Simulation summary

According to r²SCAN, Ti2HfMo2 (space group R-3m) (on the lattice of Ti2TaMo2) has a mean nearest-neighbour (NN) spacing of 2.634 Å and an avg. NN distance at the Hf site (14 neighbors) of 2.964 Å. According to HSE06, Ga$_4$Ni$_4$Nb$_3$Ta (space group P$\bar{4}$3m) has a ΔH$_f$ of -0.42 eV atom⁻¹. At the HSE06 level, Ni$_3$Li$_2$Si (space group R$\bar{3}$m) shows a ΔH$_f$ of -0.29 eV atom⁻¹. At the BEEF-vdW level, TiSeTe (space group P$\bar{3}$m1) (with the lattice vectors of HfSeTe) (remark: doubtful) shows a DOS near E$_F$ (about ±0.2 eV) of 0.527 states/eV per atom. At the PET-OMat-S (machine-learned potential) level, Co$_2$AgBO$_4$ (space group I$\bar{4}$2m) (remark: not the ground state) shows a C$_{44}$ of 58.17 GPa, a polycrystalline Poisson's ratio ν (Hill average) of 0.356, a polycrystalline longitudinal elastic wave velocity v$_l$ of 5.909 km s⁻¹, a polycrystalline shear wave velocity of 2.790 km s⁻¹ and an elastic-constant Debye temperature T$_D$ of 423.8 K. According to PET-OMAD-S (machine-learned potential), Sn$_8$CSi (space group I$\bar{4}$) has a bulk modulus B$_0$ of 53 GPa. According to HISS, Au$_2$YMg (space group Fm$\bar{3}$m) has a calculated energy gap of 0.00 eV. According to PBEsol, Au2HgSiSSe3 (space group Cm) (remark: doubtful: it relaxed to a cell whose proportions differ from the given one's by over 8%) has a conduction-band effective mass of 0.38 m0. According to HSE06, Ga$_3$Zn$_2$Mg (space group Cmmm) has a bulk modulus B$_0$ of 58 GPa. At the PBEsol level, Y$_4$Se$_3$S$_3$ (space group Pmc2$_1$) shows a hole effective mass (harmonic mean over directions) of 0.907 m0, a VRH shear modulus G of 36.24 GPa, a Hill-averaged Young's modulus of 93.48 GPa, a polycrystalline Poisson's ratio ν (Hill average) of 0.290 and a polycrystalline longitudinal elastic wave velocity v$_l$ of 4.885 km s⁻¹. According to HSE06, PbGe$_4$C (space group P3m1) has a bulk modulus B$_0$ of 49 GPa. According to PBEsol, Al$_3$GaInScP$_6$ (space group P3) has a cell volume per atom of 22.0 Å³ per atom. At the HSE06 level, MgInGaO4 (space group R3m) shows a calculated energy gap of 3.73 eV. At the r²SCAN level, Ga3Al5As4Bi4 (space group R3m) shows a calculated energy gap of 0.00 eV. According to BEEF-vdW, ZrNi3Si2 (space group P6/mmm) (remark: without LO-TO splitting) has a highest-frequency Γ mode without LO–TO splitting of 440 1/cm. At the r²SCAN level, AlVO4 (space group F-43m) shows a cell volume per atom of 20.9 Å³ per atom.